Simulation summary

DFT-r2SCAN gives In3La2Pt4Si (P-4m2) an optical reflectivity R at 450 nm of 43 %, an optical reflectivity R at 550 nm of 49 %, an optical reflectivity R at 633 nm of 55 % and an optical reflectivity R at 650 nm of 56 %.